Computed values

HSE06 + SOC gives valence-band holes in Sb₂S₃ [R3̄m] a S (300 K, doping 1e+18 cm⁻³) of 460 μV/K, a S (300 K, doping 1e+19 cm⁻³) of 273 μV/K, a S (300 K, doping 1e+20 cm⁻³) of 156 μV/K and a S (300 K, doping 1e+21 cm⁻³) of 67 μV/K.

DFT-r2SCAN predicts that Y2Si3O3N4 [P-421m] has a wavenumber of the most intense infrared band of 965 cm⁻¹, an intensity of the strongest IR band of 3057 km/mol, an infrared intensity sum of 12330 km/mol and a max. polar LO freq. of 1065 cm⁻¹.

r2SCAN+U predicts that Dy2NiMnO6 [P21/c] has a phonon free energy at 50 K of 65 meV atom⁻¹, a phonon free energy at 100 K of 64 meV atom⁻¹, a phonon free energy at 200 K of 55 meV atom⁻¹, a phonon free energy at 298 K of 39 meV atom⁻¹, a phonon free energy at 600 K of -46 meV atom⁻¹ and a phonon free energy at 1000 K of -215 meV atom⁻¹.

DFT-r2SCAN gives LiMgAlH₆ [P321] a formation energy of -0.25 eV/atom. Measurements on it find a formation enthalpy of -186.4 kJ/mol.